Simulation summary

At the rev-vdW-DF2 level, CH3NHC adsorbed on Co(0001) shows a d(C_ads–Co_surf), shortest of 1.85 Å, a largest C-N bond length inside the adsorbate of 1.46 Å, an adsorbate N–H bond length of 1.02 Å and an adsorbate C–H bond length of 1.10 Å.

At the rev-vdW-DF2 level, chain-C6 adsorbed on Al/Co-terminated CoAl(110) (chain-C6: a chain of bare carbon atoms) shows a d(C_ads–Co_surf), shortest of 1.83 Å, a d(C_ads–Al_surf), shortest of 2.44 Å and a longest carbon-carbon bond length in the adsorbate of 1.32 Å.

According to rev-vdW-DF2, benzene adsorbed on bare CoSi2(111), ending in a Si-Co-Si trilayer (molecular adsorbate, areal density 0.91 nm⁻²) has a length of the shortest adsorbate-to-surface C-Co bond of 2.16 Å.

According to rev-vdW-DF2, CH3NC(CH3)NCH/CoSi(100) with mixed Co/Si termination has a d(C_ads–Co_surf), shortest of 1.83 Å, a d(N_ads–Si_surf), shortest of 1.84 Å, a d(N_ads–Co_surf), shortest of 1.98 Å, a largest C-N bond length inside the adsorbate of 1.46 Å and a C–C bond length in the adsorbate of 1.50 Å.